DFT results

| crystal | case | theory | remark | ¹¹⁹Sn isotropic hyperfine parameter [MHz] | ¹¹⁹Sn dipolar hyperfine coupling T (A∥ = a_iso + 2T) [MHz] |
|---|---|---|---|---|---|
| rutile tin dioxide | pair made of an indium-on-tin substitution and an indium-on-tin substitution, charge -1, spin 1/2, about Cs symmetry, nucleus: Sn with 6 O at 2.03 to 2.09 Å, 3.71 Å from the atom with the most spin | r²SCAN on HSE06 geometries | the isotropic part lacks core polarization | 26.3 | -0.37 |